DFT results

Calculations on the (100) CuAg8 surface [P-1] (film 9.4 angstroms in thickness) with r2SCAN yield a density of states within about 0.2 eV of the Fermi energy of 0.264 states/eV per atom.

Calculations on the (010) ordered Ta0.5Nb0.5Mo surface [Cmm2] (film 9.2 angstroms in thickness) with BEEF-vdW yield a density of states within about 0.2 eV of the Fermi energy of 0.883 states/eV per atom.

With OFR2, we obtain for ZnNiCoTi [F-43m] a density of states within about 0.2 eV of the Fermi energy of 0.872 states/eV per atom and an average vF of 2.749 10⁵ m/s.

Calculations on the (001) CuNiZr2 surface [P21/m] (film 17.8 angstroms in thickness) with LDA yield a density of states within about 0.2 eV of the Fermi energy of 0.977 states/eV per atom.

With r2SCAN, we obtain for Y3Sc7 [C2/m] a density of states within about 0.2 eV of the Fermi energy of 1.834 states/eV per atom.

Calculations on the (100) surface of Zr3Ga3Al [C2/m] (9.7 Å film) with r2SCAN yield a density of states within about 0.2 eV of the Fermi energy of 0.424 states/eV per atom.

Calculations on the (100) Fe4YSi2 surface [P42/mnm] (film 10.5 angstroms in thickness) with HSE06 yield a density of states within about 0.2 eV of the Fermi energy of 0.425 states/eV per atom, a spin polarization around the Fermi energy of -13.51 % and a largest local spin magnetic moment μ_spin of 3.030 μ_B.

Calculations on the (110) surface of Pt3Ni7 [Pmm2] (8.4 Å film) with N12 yield a density of states within about 0.2 eV of the Fermi energy of 1.727 states/eV per atom, a spin polarization around the Fermi energy of -64.71 % and a largest local spin magnetic moment μ_spin of 0.750 μ_B.

Calculations on the (100) Pt5Ti surface [Cmmm] (film 9.7 angstroms in thickness) with PBEsol yield a density of states within about 0.2 eV of the Fermi energy of 0.794 states/eV per atom.

Calculations on the (100) Al2GaCu5 surface [I4/mmm] (film 6.3 angstroms in thickness) with PBEsol (remark: doubtful) yield a density of states within about 0.2 eV of the Fermi energy of 0.351 states/eV per atom.

Calculations on a (100) thin film of Pd4SrSi4 (thickness ≈ 8 Å, indices referred to the ordered cell) with PBEsol yield a density of states within about 0.2 eV of the Fermi energy of 0.292 states/eV per atom.

With PBEsol, we obtain for a (100) thin film of IrHf2Si2 (~8 Å thick, indexed on the ordered crystal's axes, outermost Ir replaced by Ru) a density of states within about 0.2 eV of the Fermi energy of 0.616 states/eV per atom.

Calculations on the (10-10) Ga2PdHf6 surface [P-62m] (film 6.7 angstroms in thickness) with HSE06 yield a density of states within about 0.2 eV of the Fermi energy of 0.616 states/eV per atom.

Calculations on the (11-20) Zn2Au4YMg surface [R-3m] (film 9.0 angstroms in thickness) with BEEF-vdW yield a density of states within about 0.2 eV of the Fermi energy of 0.466 states/eV per atom.

Calculations on the (001) Sn2Au3Pd2 surface [C2/m] (film 7.7 angstroms in thickness) with HSE06 yield a density of states within about 0.2 eV of the Fermi energy of 0.322 states/eV per atom.

With vdW-DF3-opt1, we obtain for the (001) surface of Rh5NiIn6 [P2/m] (6.8 Å film) a density of states within about 0.2 eV of the Fermi energy of 0.439 states/eV per atom.